{"compound": "a-(Al₂O₃)₀.₆₉₅(HfO₂)₀.₃₀₅", "method": "r2SCAN+rVV10", "remark": "a learned potential made the glass", "density [g/cm³]": 4.64}
{"compound": "a-(HfO₂)₀.₅₂(ZrO₂)₀.₃₁(SiO₂)₀.₁₇", "method": "r2SCAN+rVV10", "remark": "a learned potential made the glass", "density [g/cm³]": 6.95}